Simulation summary

- ScGaN2 (R-3m), neutral Sc vacancy, 28-atom cell, from the pure elements: DFT (r2SCAN) ΔEf 9.07 eV
- CdHg3Se5Zn (No. 44), neutral Hg vacancy (site 1 of 3), vs. pure elements, 30 atoms/cell: PET-MAD-S 1.6 (machine-learned potential) ΔEf 2.06 eV
- Ge2Si2Sn (No. 44), neutral Ge-on-Sn antisite defect (site 2 of 2), vs. pure elements, 30 atoms/cell: hybrid DFT (HSE06) (remark: doubtful: it includes the strain energy of another functional's geometry) ΔEf -0.26 eV
- K2PtCl6-type rubidium hafnium chloride, neutral Hf interstitial, vs. pure elements, 36 atoms/cell: WC (remark: doubtful: it includes the strain energy of another functional's geometry) ΔEf 3.98 eV
- Al9Ca2La (No. 12), neutral La interstitial, vs. pure elements, 36 atoms/cell: optB88-vdW (remark: doubtful: it includes the strain energy of another functional's geometry) ΔEf 3.03 eV
- Ge (germanium) (No. 136), neutral vacancy (site 2 of 2), vs. pure elements, 48 atoms/cell: AM05 (remark: doubtful: it includes the strain energy of another functional's geometry) ΔEf 2.80 eV
- GaIn2P3 (No. 31), neutral Ga vacancy, vs. pure elements, 24 atoms/cell: optB88-vdW (remark: doubtful: it includes the strain energy of another functional's geometry) ΔEf 3.17 eV
- CaInMg (No. 157), neutral In vacancy (next to 3 Ca and 6 Mg), vs. pure elements, 27 atoms/cell: DFT-PBEsol ΔEf 1.33 eV
- AcK2LaS4 (No. 10), neutral Cu in an interstitial position, vs. pure elements, 32 atoms/cell: DFT (r2SCAN) ΔEf 2.39 eV
- MgCd2ZnS4 (I-4), neutral Zn-on-Cd antisite (site 2 of 2), 32-atom cell, from the pure elements: vdW-DF-cx (remark: doubtful: it includes the strain energy of another functional's geometry) ΔEf -0.22 eV
- AlGa6Sn (No. 123), neutral Ga vacancy (next to 4 Al and 8 Ga), vs. pure elements, 32 atoms/cell: SCAN+rVV10 (remark: doubtful: it includes the strain energy of another functional's geometry) ΔEf -0.05 eV
- Mn2Na3O6Sb (No. 12), neutral Mn vacancy, vs. pure elements, 48 atoms/cell: r2SCAN+rVV10 ΔEf 2.48 eV
- Zr5Pb3P (P63/mcm), neutral P vacancy, 36-atom cell, from the pure elements: hybrid DFT (HSE06) (remark: doubtful: it includes the strain energy of another functional's geometry) ΔEf 2.67 eV
- GeO4Si (No. 65), neutral O vacancy (next to 2 Ge and 1 Si), vs. pure elements, 24 atoms/cell: SevenNet-l3i5 (machine-learned potential) ΔEf 4.21 eV
- Pb8SSe6Te (No. 65), neutral Te-on-Pb antisite defect (next to 6 Se), vs. pure elements, 32 atoms/cell: PET-OMat-S (machine-learned potential) ΔEf 1.94 eV
- KSe4TaTl2 (No. 121), neutral Tl-on-K antisite defect, vs. pure elements, 32 atoms/cell: hybrid DFT (HSE06) (remark: doubtful: it includes the strain energy of another functional's geometry) ΔEf 1.53 eV
- KMg4Sb3 (No. 123), neutral Sb-on-Mg antisite defect, vs. pure elements, 32 atoms/cell: optB86b-vdW (remark: doubtful: it includes the strain energy of another functional's geometry) ΔEf 1.76 eV
- BaGeSiZn2 (No. 107), neutral Zn-on-Si antisite defect, vs. pure elements, 25 atoms/cell: TM (remark: doubtful: it includes the strain energy of another functional's geometry) ΔEf 0.41 eV
- Ba2Ga3Mg6 (No. 157), neutral Mg-on-Ba antisite defect, vs. pure elements, 33 atoms/cell: DFT (r2SCAN) (remark: doubtful: it includes the strain energy of another functional's geometry) ΔEf 1.77 eV
- Mo2Ta (No. 164), neutral Ta vacancy, Mo-rich limit, 36-atom supercell: hybrid DFT (HSE06) (remark: doubtful: it includes the strain energy of another functional's geometry) ΔEf 4.71 eV
- CuRu2Zn9 (No. 123), neutral Zn-on-Cu antisite defect, vs. pure elements, 48 atoms/cell: DFT (r2SCAN) ΔEf 0.21 eV
- AgY4Zn (No. 123), neutral Y vacancy (next to 4 Zn), vs. pure elements, 24 atoms/cell: PET-MAD-S 1.6 (machine-learned potential) (remark: doubtful) ΔEf 2.24 eV
- Al5As5GaP (No. 25), neutral As vacancy (site 2 of 5), vs. pure elements, 24 atoms/cell: PET-OMAD-S+D3(BJ) (machine-learned potential) ΔEf 3.10 eV
- La2Au3Al4Si2 (Cmmm), neutral B interstitial, 33-atom cell, from the pure elements: MACE-MPA-0 (machine-learned potential) ΔEf 1.42 eV
- Cu9Mg2Sc (No. 12), neutral Mg vacancy, vs. pure elements, 36 atoms/cell: DFT-PBEsol ΔEf 1.93 eV
- CGe13 (No. 119), neutral Ge vacancy (site 5 of 7), C-rich limit, 28-atom supercell: rev-vdW-DF2 (remark: doubtful: it includes the strain energy of another functional's geometry) ΔEf 1.76 eV
- Pt4S2Se3Te3 (No. 1), neutral Te-on-Pt antisite defect (next to 2 S and 4 Te), vs. pure elements, 24 atoms/cell: r2SCAN+D3(BJ) ΔEf 2.05 eV
- Au3Ca2Ga4In (No. 115), neutral Ca interstitial, vs. pure elements, 30 atoms/cell: DFT-PBEsol ΔEf 1.11 eV
- TiTaCr4 (F-43m), neutral Ti-on-Cr antisite, 24-atom cell, from the pure elements: PET-OMat-S (machine-learned potential) ΔEf 0.54 eV
- Nb3Pt2Ta3 (No. 155), neutral Pt-on-Nb antisite defect, vs. pure elements, 32 atoms/cell: hybrid DFT (HSE06) (remark: doubtful: it includes the strain energy of another functional's geometry) ΔEf -0.57 eV
- BaPdAgSb2 (P4/nmm), neutral Sb-on-Ag antisite, 30-atom cell, from the pure elements: DFT (r2SCAN) ΔEf 1.03 eV
- IrNi5 (No. 189), neutral Ir vacancy, Ir-rich limit, 36-atom supercell: DFT (r2SCAN) ΔEf 1.69 eV